At the CCSD(T)//ωB97X-D3(BJ) level, the electron-induced heterolytic cleavage TiClBr3 → TiClBr2⁺ + Br⁻ in the gas phase (remark: not checked against measurements; some of this molecule's thresholds have a large triples correction) shows a thermochemical threshold energy at 0 K of 8.68 eV. According to rev-vdW-DF2, δ-MoN (P63mc) has an energy of a P63/mmc structure above this one of 0.012 eV/atom. At the HSE level, the Pt_i defect in α-quartz SiO2 (P3221) (most favourable atomic arrangement for each defect charge) (remark: the supercell may bias an open shell's anisotropy; not checked against measurements) shows a slope of the formation energy with tensile biaxial strain in the (001) plane (charge +1, Fermi level at the valence band top) of -72 meV/%, a slope of the formation energy with tensile strain under uniaxial stress along [100] (charge +1, Fermi level at the valence band top, minimum over orientations) of -50 meV/% and a slope of the formation energy with tensile strain under uniaxial stress along [100] (charge +1, Fermi level at the valence band top, maximum over orientations) of -14 meV/%. According to HSE06 (partly with r2SCAN force constants) + T-matrix and Boltzmann transport, Sn on Si's site in zinc-blende GeSi (F-43m) (ordered model, neutral, 1e20 defects/cm³) (remark: the same calculation in r2SCAN missed its lab check; the real, disordered material conducts heat much less well) has a mean phonon-defect scattering rate from the mass change alone (0.5 THz) of 0.015 ns⁻¹, a mean phonon-defect scattering rate from the mass change alone (1 THz) of 0.30 ns⁻¹, a mean phonon-defect scattering rate from the mass change alone (1.5 THz) of 2.3 ns⁻¹, a mean phonon-defect scattering rate from the mass change alone (2 THz) of 17 ns⁻¹, a mean phonon-defect scattering rate from the mass change alone (3 THz) of 52 ns⁻¹ and a mean phonon-defect scattering rate from the mass change alone (4 THz) of 25 ns⁻¹. According to LC-ωPBE-D3(BJ)/SMD//B3LYP-D4, peracetic acid oxidation of the Si–H bond of the Si model cluster Si(SiH3)(OH)2–H in aqueous solution (stepwise oxidation mechanism, 3 additional explicit waters, etchant concentration 1 mol/L) (remark: this method missed its lab check; the change with temperature is unreliable) has a log10 of the Eyring rate per bond in s⁻¹ (80 °C, 1 mol/L of etchant) of -6.5. At the transition-state theory with Eckart tunneling on PW6B95-D3(BJ)//ωB97X-D3(BJ) level, the gas-phase ligand exchange Mo(N(CH3)2)4 + BH3 → MoH(N(CH3)2)3 + BH2N(CH3)2 (remark: not checked against measurements; in ωB97M-V at 300 °C it's limited by collisions, so only an upper bound; needs a change of spin, so may be far slower; overstated, as the saddle lies below the reactants) shows a log10 of the rate constant in cm³ molecule⁻¹ s⁻¹ (100 °C, singlet path, high-pressure limit) of -9.2, a log10 of the rate constant in cm³ molecule⁻¹ s⁻¹ (200 °C, singlet path, high-pressure limit) of -9.2, a log10 of the rate constant in cm³ molecule⁻¹ s⁻¹ (300 °C, singlet path, high-pressure limit) of -9.1 and a log10 of the rate constant in cm³ molecule⁻¹ s⁻¹ (400 °C, singlet path, high-pressure limit) of -9.1. According to HSE06 on r2SCAN geometries, an In atom (neighbours O at 2.10, 2.15, 2.18, 2.27 and 2.33 Å; nearest metal Ga at 2.92 Å; 2.03 Å from the defect) at an O vacancy (charge +1; the missing O was bonded to 2 In and 1 Zn; nearest metals In at 2.0 Å, In at 2.0 Å, Zn at 2.2 Å, Zn at 3.1 Å and Ga at 3.1 Å) in underdense amorphous InGaZnO4 of density 5.24 g/cm³ (remark: a learned potential made the glass; this form is never the stable one in HSE06) has a net s spin on the atom (in its PAW sphere) of 0.036 electrons, a net p spin on the atom (in its PAW sphere) of 0.028 electrons and a net d spin on the atom (in its PAW sphere) of 0.007 electrons. According to PBEsol on HSE06 geometries, the V_Si defect in sinoite (Si2N2O) (charge -3, spin 1/2, about C1 symmetry, nucleus: N with 3 Si at 1.69 to 1.75 Å, 2.79 Å from the atom with the most spin) has an isotropic ¹⁴N hyperfine coupling a of 1.85 MHz, an axial ¹⁴N hyperfine coupling b (A∥ = a + 2b) of 1.57 MHz, a quadrupole coupling eQVzz/h of ¹⁴N of -2.02 MHz and a net spin on the atom (in its Voronoi cell) of 0.027 electrons. At the r2SCAN ΔSCF on HSE06 geometries level, a Si atom (bonded to 3 O at 1.62 to 1.64 Å and 1 Si at 2.45 Å; 1.3 Å from the defect's centre; 6.1 Å into the amorphous SiO2 from the interface) at an O vacancy (charge 0; 5.6 Å into the amorphous SiO2 from the interface) in a stack of (111)Si/SiO2 structure (remark: atoms' shifts narrowly missed their lab check; one small model of the interface; the frozen core made Si's shifts 12% too large in test molecules) shows a core-level Si 2p binding-energy shift (relative to the same atom without the defect) of -0.78 eV. According to ωB97M-V/SMD//B3LYP-D4, the aqueous cleavage of the Si-O bond of Si(OSiH3)3-OH (a cluster model of SiO2) by HF with H3O⁺ (3 further explicit waters, etchant at 1 mol/L, its parts already together, associative path) (remark: this method missed its lab check; the change with temperature is unreliable) has a Gibbs energy barrier at 80 °C (largest rise from the reactants or any minimum reached first) of 84.2 kJ/mol and a log10 of the Eyring rate per bond in s⁻¹ (80 °C, 1 mol/L of preassociated etchant) of 0.4. At the HSE level, the Pb_Ga defect in GaN (most favourable atomic arrangement for each defect charge) (remark: not checked against measurements) shows a lowest principal value of the elastic dipole (positive if it expands the crystal) (charge -1, Fermi level at the valence band top) of 19.1 eV, a middle principal value of the elastic dipole (positive if it expands the crystal) (charge -1, Fermi level at the valence band top) of 19.1 eV and a highest principal value of the elastic dipole (positive if it expands the crystal) (charge -1, Fermi level at the valence band top) of 23.4 eV. According to B2GP-PLYP-D3(BJ)//ωB97X-D3(BJ), the gas-phase ion-pair formation e⁻ + Si2Me6 → SiMe3⁺ + SiMe3⁻ + e⁻ (remark: not checked against measurements) has a thermochemical threshold energy at 0 K of 8.77 eV. At the RPBE-D3//r2SCAN+rVV10 level, dicobalt hexacarbonyl tert-butylacetylene adsorbed on a free monolayer of MoS2 (0.72 intact molecules per nm²) (remark: not checked against measurements) shows an adsorption energy (negative if bound) of -0.83 eV. According to harmonic transition-state theory on r2SCAN+rVV10//rev-vdW-DF2, the reaction SiI3OH* → SiI2OH* + I* on Si-terminated tetragonal WSi2(112) (remark: the same calculation in rev-vdW-DF2 missed its lab check on barriers) has a log10 of the forward rate constant in s⁻¹ (200 °C) of 9.8, a log10 of the forward rate constant in s⁻¹ (300 °C) of 10.4, a log10 of the forward rate constant in s⁻¹ (400 °C) of 10.8, a log10 of the backward rate constant in s⁻¹ (300 °C, per site at unit coverages) of -5.7 and a log10 of the reaction probability per collision from the gas (300 °C) of -0.5. According to ωB97X-D3(BJ), the gas-phase oxygen transfer MoO3 + CO → MoO2 + CO2 has a Hirshfeld charge on the Mo in the first product of 0.78 e, a C-O distance (new bond in the second product) of 1.16 Å, a C-O Mayer bond order (new bond in the second product) of 2.11 and a Hirshfeld charge on the C in the second product of 0.35 e. At the r²SCAN level, the 11 non-hydroxyl O atoms (those within 4 Å of the defect) at interstitial H (charge +1; as a hydroxyl; nearest metals In at 2.6 Å, In at 2.7 Å, In at 2.8 Å, Ga at 2.8 Å and In at 3.0 Å) in amorphous 3:1:1 indium-gallium-zinc oxide (remark: not checked against measurements; a learned potential made the glass; without the cell's charged background, about 0.2 eV higher per unit of positive charge) shows a mean initial-state O 1s binding-energy shift (relative to the same atoms without the defect) of 0.13 eV. According to LAK on r2SCAN geometries, an In atom (neighbours O at 2.04, 2.15, 2.16, 2.23 and 2.38 Å; nearest metal Zn at 3.08 Å; 2.85 Å from the defect) at interstitial H (charge +1; as a hydroxyl; nearest metals In at 2.5 Å, Zn at 2.5 Å, Zn at 2.5 Å, Zn at 2.7 Å and In at 2.8 Å) in amorphous In-Ga-Zn oxide (In:Ga:Zn = 1:1:4) (remark: such values missed their lab check, which had only other elements; a learned potential made the glass; includes a lasting rearrangement of the glass) has a quadrupole coupling C_Q of ¹¹⁵In of 358 MHz and a field-gradient asymmetry η of 0.48. According to DD-RSH-CAM, the Hf_Ga defect in β-Ga2O3 (C2/m) (4i Wyckoff site, 6 O neighbours, mean distance 2.00 Å) (remark: a further charge may be stable; this method missed its lab check) has a highest stable charge of 1 e and a lowest stable charge of 0.00 e. At the RPBE//r2SCAN+rVV10 level, the reaction O-H* + AlEt3 → O-AlEt2* + C2H6 (first ligand exchange) on amorphous HfO2 with 6.7 OH per nm² (1.19 nm² cell) (remark: r2SCAN+rVV10 missed its lab check on barriers; one patch of a glass that a learned potential made) shows an activation barrier (from the adsorbed state) of 0.20 eV, a transition-state energy (relative to the separated reactants) of -0.06 eV and a reverse barrier (from the adsorbed products) of 1.95 eV. At the r²SCAN level, a Ga atom (bonded to 4 O; 3.14 Å from the defect) at an O vacancy holding one H (charge -1; as H on metal; the missing O was bonded to 1 In, 2 Ga and 1 Zn; nearest metals Zn at 1.8 Å, In at 2.2 Å, Ga at 2.4 Å, Ga at 3.1 Å and Zn at 3.4 Å) in amorphous 1:2:1 indium-gallium-zinc oxide (remark: such values missed their lab check; a learned potential made the glass; it may ionize in a larger cell; metals trap two of the electrons, and in HSE06 such forms are almost never as stable as charge +1; the sign means little, as η is near 1) shows a quadrupole coupling C_Q of ⁷¹Ga of 14.8 MHz and a field-gradient asymmetry η of 0.93. At the r2SCAN+rVV10 level, the band of the torsion of CH3 bonded to N (the lower in wavenumber of 2 such; 4 modes per cell) at the reacting site after the step Hf(NMe2)4 → Hf(NMe2)3* + NMe2* on pristine Ru(0001) slab (slab model with a cell area of 1.0 nm²) (remark: the product may have lower forms) shows a share of the named motion in the band of 65 %. At the r2SCAN+rVV10 level, 2,3-dimethyl-1,3-butadiene adsorbed on hydroxylated α-Al2O3(0001), with 15.3 bridging OH per nm² (0.73 intact molecules per nm²) shows a shortest nonbonded distance from adsorbate C to surface H of 2.30 Å. According to PBE0-D3(BJ)/SMD//B3LYP-D4 with no outer waters, the aqueous conversion of [SnCl2(OH)]⁻ (trigonal pyramidal, singlet) to [SnCl2(OH)(H2O)]⁻ (seesaw, singlet) (balanced by liquid water) (remark: not checked against measurements) has a standard Gibbs energy change at 25 °C of 35.8 kJ/mol. At the ωB97M-V//ωB97X-D3(BJ) level, the gas-phase dipolar dissociation e⁻ + CO → C⁺ + O⁻ + e⁻ (remark: not checked against measurements) shows a thermochemical threshold energy at 0 K of 20.96 eV. At the r2SCAN with semicore states level, an O atom (bonded to 2 In and 2 Ga at 1.83 to 2.47 Å) in amorphous InGaO_x (In/Ga = 1/1) (quenched structure 1, no defects) (remark: such values missed their lab check; a learned potential made the glass) shows a quadrupole coupling C_Q of ¹⁷O of 4.02 MHz. At the G0W0 from r2SCAN + r2SCAN relaxation energies level, interstitial P in B4C (Cm) (remark: a lower state may be missing; the host's gap may be too narrow; not converged with the cell's size; not checked against measurements) shows a transition level above valence band (0/-1) of 2.06 eV. According to ωB97M-V/SMD//B3LYP-D4 with 12 explicit outer waters, the coupled transfer of 2 e⁻ and 2 H⁺ to the [Ge(OH)5]⁻ anion in water to form [Ge(OH)3]⁻ plus 2 H2O (remark: the method's mean absolute error on like measurements is 0.19 V) has a standard reduction potential vs SHE of -0.27 V. According to scalar-relativistic r2SCAN, the isolated neutral Rh–Lu diatomic system (lowest state identified, atoms colliding head-on, vs. initial relative kinetic energy) (remark: not checked against measurements) has a distance of closest approach (at 1000 eV) of 0.709 Å and a distance of closest approach (at 3000 eV) of 0.524 Å. According to ωB97M-V//ωB97X-D3(BJ), PdF3⁻(g) → PdF2⁻(g) + F(g) (remark: not checked against measurements) has a dissociation energy at 0 K of 3.01 eV. According to HISS, O interstitial in an amorphous Ga-Zn mixed oxide (Ga:Zn = 5:1 by moles of metal) (at the position where it settles into a peroxide moiety at charge 0, one O bridging Ga atoms at 2.06 and 2.07 Å, the other bridging Ga atoms at 1.93 and 2.06 Å) (remark: a learned potential made the glass; not checked against measurements, and a related check on crystals missed; one site in one model) has a transition level below conduction band (0/-2) of 2.09 eV and a transition level above valence band (0/-2) of 2.21 eV. According to HSE06-D3(BJ)//r2SCAN+rVV10, the reaction Ru(dmpd)2 → C14H21Ru* + H* (by C-H scission; Ru(dmpd)2 = bis(2,4-dimethylpentadienyl)ruthenium) on amorphous MoO3 with 4.1 × 10¹⁴ OH/cm² (model of Mo native oxide) (1.46 nm² periodic slab model) (remark: r2SCAN+rVV10 missed its lab check on barriers; from a constrained structure, not a true saddle; its electronic state is in doubt; one patch of a glass that a learned potential made) has a transition-state energy (relative to the separated reactants) of 0.33 eV. At the RPBE//r2SCAN+rVV10 level, the reaction O(surface) + Cl2(g) → 2 Cl(surface) + 1/2 O2(g) on initially bare monoclinic ZrO2(-111), after replacing 1.5 O per nm² by 2 Cl each (1.33 nm² cell) (remark: not checked against measurements) shows a mean reaction energy (from zero up to this coverage) of -0.71 eV.